An O atom (bonded to 4 In at 2.16 to 2.30 Å) in amorphous In-Ga oxide (In:Ga = 2:1) (defect-free, quenched sample 6) was studied in r2SCAN with semicore states (remark: such values missed their lab check; a learned potential made the glass), where its ¹⁷O NMR quadrupolar coupling parameter C_Q equals 4.33 MHz.

C on Si's site with added H near the interface of SiO2 on 4H-SiC(11-20) (2.3 Å into the 4H-SiC from interface 1) was studied in r2SCAN meta-GGA (remark: one site in one model; its depth differs with its charge; the same calculation in HSE06 missed its lab check), where its E(+1/0) − EV in terms of the 4H-SiC valence band edge equals 0.99 eV.

Within r2SCAN meta-GGA, a sulfur interstitial defect (S_i) in cubic BAs [F-43m] (in the lowest-lying minimum on its diffusion path) (remark: not checked against measurements) is found to have a relaxation volume in charge state 0 of 23.1 Å3.

The band of the umbrella of CH3 bonded to Si (2 modes per cell) at the reacting site after the step O-H* + SiMe3(OEt) → O-SiMe2(OEt)* + CH4 on amorphous SiO2 surface with 4.1 OH groups per nm² (1.5 nm² supercell) was studied in r2SCAN+rVV10 (remark: not checked against measurements; one small patch, and a learned potential made the glass; the product may have lower forms), where its IR intensity per cell from the dynamic dipole normal to the surface equals 28 km/mol.

An O atom (of a hydroxyl; neighbours Ga at 1.91 Å (which has 4 O), Ga at 2.27 Å (6 O), In at 2.59 Å (6 O); H at 0.994 Å; 0.99 Å from the defect) at an O vacancy holding two H (charge +2; as one H on metal and a hydroxyl; the missing O was bonded to 2 In and 1 Ga; nearest metals Ga at 1.9 Å, In at 2.3 Å, In at 2.4 Å, In at 3.4 Å and Ga at 3.5 Å) in indium gallium oxide (amorphous, 1 In per 2 Ga) was studied in HSE06 on r2SCAN geometries (remark: such values missed their lab check; a learned potential made the glass; includes a lasting rearrangement of the glass), where its ¹⁷O NMR quadrupolar coupling parameter C_Q equals 5.53 MHz and its ηQ equals 0.50.

The band of the antisymmetric deformation of CH3 bonded to three Mo (mixed with the umbrella of CH3 bonded to three Mo; the lower in wavenumber of 2 such; one mode per cell) at the reacting site after the step NMe2* → NMe* + CH3* (earlier: NMe2 is adsorbed alone) on clean Mo(110) (1.1 nm² supercell) was studied in DFT (PBEsol) (remark: not checked against measurements; the product may have lower forms), where its IR intensity per cell from the dynamic dipole normal to the surface equals 18 km/mol.

Within r2SCAN+rVV10, a bismuth adatom on nickel (100) (remark: this method missed its lab check on metal adatoms) is found to have a ΔE_ads from the free atom (negative = exothermic) of -4.300 eV.

Within HSE06 on r2SCAN geometries, a Zn atom (neighbours O at 1.97, 1.98 and 1.99 Å; H at 1.63 Å; nearest metal Zn at 2.85 Å; 1.63 Å from the defect) at an O vacancy holding one H (charge -1; as H on metal; the missing O was bonded to 5 Zn; nearest metals Zn at 1.8 Å, Zn at 1.9 Å, Zn at 2.1 Å, Zn at 2.2 Å and Zn at 2.3 Å) in indium zinc oxide (amorphous, 1 In per 2 Zn) (remark: such values missed their lab check; a learned potential made the glass; it may ionize in a larger cell; metals trap two of the electrons, and in HSE06 such forms are almost never as stable as charge +1; the sign means little, as η is near 1) is found to have a C_Q(⁶⁷Zn) of 15.5 MHz and a ηQ of 0.99.

Randomly distributed substitutional Si on Al sites in IrAl [Pm-3m] (c = 6.1/100 per lattice site, or 12% relative to Al sites only, static ions, directional average) was studied in LDA + Kubo-Greenwood on PBEsol geometries (remark: the extrapolation to zero broadening is over 20% unsure; unreliable and perhaps mostly an artifact, as the method gives even the perfect crystal a sizable resistivity; a cell changed shape, which a film might not allow), where its residual (zero-temperature) resistivity equals 4.4 micro-ohm cm and its ratio of residual resistivity ρ0 to defect content equals 0.72 μΩ cm per % of sites.

Yttrium-site calcium (CaY) in bixbyite Y2O3 (6-fold O-coordinated Y site, mean distance 2.28 Å, total magnetic moment 2 μB for q = +1 and 1 μB for q = 0) was studied in HSE06 hybrid DFT (remark: the same atoms are lower as another defect; the host itself traps this carrier about as well), where its (0/+1) level relative to the valence band maximum equals 0.38 eV and its (0/+1) level's depth below the conduction band minimum equals 5.28 eV.

Within HSE06 hybrid DFT, Zn on Al's site near the interface of amorphous Al2O3 on amorphous In3GaZn2O8 (5.2 Å into the amorphous Al2O3 from interface 1, at a site bonded to 5 O) (remark: one site in one model; the glass itself may hold the carrier; this method missed its lab check; includes rebonding) is found to have an unrelaxed trap level (0 → -1, initial-state geometry) above the valence band top of amorphous In3GaZn2O8 of 2.22 eV, a Franck-Condon shift in the final state of the 0 → -1 charge transition of 1.45 eV and a ΔQ (0/-1) of 5.4 amu^½ Å.

an extra Co atom in amorphous SiOₓ with x = 1.75 (q = -1, midgap Fermi level, mean over the most stable site in each supercell) was studied in HSE06 on r2SCAN geometries (remark: not checked against measurements; the glass is a bond-switching model; this method may prefer other sites), where its incorporation energy relative to an isolated Co atom equals 0.84 eV.

the Si–O bond-breaking reaction with two HF in aqueous etching of SiO2, modeled by the Si(OH)2F-OSiH3 cluster (second alternative pathway (not the lowest found), associative, +3 explicit H2O, 1 M etchant preassociated) was studied in LC-ωPBE-D3(BJ)/SMD//B3LYP-D4 (remark: this method missed its lab check), where its free energy of activation ΔG_act (25 °C, max. rise from reactants or any prior minimum) equals 55.3 kJ mol⁻¹.

Within HSE06 at r2SCAN's lattice, the nitrogen-aluminum pair (NO–AlLa) in hexagonal La2O3 (charge +4, at a 4-fold site of O, C1 symmetry, local vibrational mode: the 3rd highest of 6, mainly a stretch of O-Al) (remark: its lab check passed, but had no case like this) is found to have an ω_harm of 762 cm⁻¹.

An aluminum interstitial defect (Al_i) in CdTe (under the most favourable growth conditions for the dopant, Δμ_Al = 0 eV relative to the elemental phase) was studied in r2SCAN+rVV10 with HSE06 band edges (remark: a lower state may be missing; not checked against measurements), where its charge-state +3 formation energy (EF at the VB maximum) equals -0.56 eV.

A Ga atom (bonded to 4 O; 2.46 Å from the defect) at two interstitial H from a split H2 (charge 0; as one H on metal and a hydroxyl; the metals nearest to either H are Zn at 1.6 Å, Ga at 2.5 Å, Zn at 2.5 Å, Ga at 3.2 Å and In at 3.7 Å) in low-density a-InGaZnO4 (ρ = 4.75 g/cm³) was studied in LAK on r2SCAN geometries (remark: such values missed their lab check; a learned potential made the glass), where its ⁷¹Ga quadrupole coupling C_Q (eQV_zz/h) equals 19.7 MHz.